First-principles data

| crystal | case | theory | remark | result |
|---|---|---|---|---|
| low-density amorphous InGaZnO4 (5.24 g/cm³) | hydroxyl's O at interstitial H (charge +1) | r2SCAN with a full core hole | such values missed their lab check; a learned potential made the glass; some sites aren't minima in HSE06; some sites include a lasting rearrangement of the glass | photon energy at which the O K-edge absorption cross-section rises to 0.25 Mb (mean of 36 sites, 1 eV broadening, calibrated on the experimental ZnO peak) 533.50 eV; minimum O K-edge absorption onset over 36 sites (cross-section threshold 0.25 Mb, 1 eV broadening, calibrated to the measured ZnO peak) 532.68 eV; highest O K-edge XAS onset energy among 36 sites (at a cross section of 0.25 Mb, broadened by 1 eV, aligned to the experimental ZnO peak) 534.43 eV; SD (1σ) of the O K-edge XANES onset energy over 36 sites 0.42 eV; average O K-edge NEXAFS onset energy (5 sites each bonded to 1 Ga and 1 Zn, 0.25 Mb cross-section criterion, 1 eV broadening, aligned using the experimental ZnO peak) 533.85 eV; site-averaged O K-edge XANES onset energy (4 sites with 2 In nearest neighbors, 0.25 Mb cross-section criterion, 1 eV broadening, energy scale aligned with the measured ZnO peak) 532.94 eV |
| non-crystalline In–Ga–Zn oxide with [In]:[Ga]:[Zn] = 5:1:6 | O atom (neighbours Ga at 1.81 Å (which has 4 O), Zn at 1.89 Å (4 O), Zn at 1.94 Å (4 O)), defect-free, quenched sample 6, 1 eV broadening, energy scale calibrated to ZnO's measured peak | r2SCAN with half a core hole | such values missed their lab check; a learned potential made the glass | E_onset (O K-edge, σ = 0.25 Mb) 531.96 eV; O K-edge XAS centroid (528–548 eV) 539.16 eV; O K-edge XAS peak position (1st of 3 peaks) 535.6 eV; O K-edge absorption peak energy (2nd of 3 peaks) 538.3 eV; O K-edge photoabsorption peak location (no. 3 of 3) 546.0 eV |